## CoHfGe (P4/nmm), gallium replacing germanium, 1 in 8
LDA results
remark: doubtful: it includes the strain energy of another functional's geometry
substitution energy: 0.63 eV

## RbRuF6, (11-20) film, about 8 Å thick, with Br for the outermost F
PBEsol results
average nearest-neighbour interatomic distance: 2.119 angstrom
vertical distance between the top and bottom atoms: 8.016 angstrom
substituent–host nearest-neighbor distance in the film: 2.375 angstrom

## (100)-oriented Zr2Ge surface (I4/mmm), 7.8 Å film
HSE06 results
calculated electronic band gap: 0.00 eV

## Al3Cu (R-3m), tin replacing aluminum (site 1 of 4), 1 in 24
r²SCAN results
substitution energy: 1.22 eV

## GaAlSr2Ba4O2 (I4/mmm)
HISS results
remark: doubtful: the cell and its end members may not have kept one structure
ΔE_mix vs. P4/mmm Ba2SrAlO and P4/mmm Ba2SrGaO: 0.190 meV atom⁻¹

## (010)-oriented TlLi2Cl3 surface (Immm), 7.7 Å film
r²SCAN+SOC results
calculated min. direct gap: 3.569 eV

## (10-10)-oriented FeTaB surface (P-62m), 20.5 Å film
vdW-DF2 results
DOS within ~0.2 eV of E_F: 0.624 states/eV per atom

## LiNbO3-type ULiO3, sodium replacing lithium, 1 in 8
HSE06 results
remark: doubtful: it includes the strain energy of another functional's geometry
substitution energy: 0.68 eV

## Pd2W (Immm)
HSE06 results
DOS within ~0.2 eV of E_F: 0.427 states/eV per atom
average band velocity magnitude at E_F: 6.515 10⁵ m/s

## ZrNi6Si4 (P-6m2), Ge substituting for Si (6-fold site), 12.5% Ge
r²SCAN results
a: 6.558 angstrom
lattice parameter c: 3.595 angstrom
avg. dopant–NN distance (6 neighbors): 2.376 angstrom
ΔV/V (per-atom volumes): 1.031 %

## (010)-oriented ordered CdS0.75Se0.25 surface (Pmn2_1), 14.4 Å film
HISS results
remark: doubtful: it includes the strain energy of another functional's geometry
specific surface energy: 0.39 J/m²

## (11-20)-oriented ordered Mg0.5Cd0.5S surface (R3m), 8.1 Å film
PBEsol results
specific surface energy: 0.52 J/m²